First-principles data

monoclinic SrNbP<sub>2</sub>O<sub>8</sub> (C2/m) was studied in PET-OMat-S (machine-learned potential) (remark: without LO-TO splitting), where its highest Γ-point phonon frequency equals 1152 cm^-1.
Within PET-OMAD-S+D3(BJ) (machine-learned potential), cubic titanium rhodium arsenide TiRhAs (F-43m) (remark: without LO-TO splitting) is found to have a highest Γ-point phonon frequency of 260 cm^-1.
Within DFT-r2SCAN, monoclinic Al<sub>2</sub>Si<sub>2</sub>AsP (Cm) is found to have a mean separation ⟨d⟩ between phosphorus and its 4 closest neighbors of 2.366 Å and a mean separation ⟨d⟩ between arsenic and its 4 closest neighbors of 2.431 Å.
triclinic ordered Mo<sub>0.5</sub>W<sub>0.5</sub>V<sub>4</sub> (P-1) was studied in PET-OMat-S (machine-learned potential), where its K<sub>0</sub> equals 185 GPa.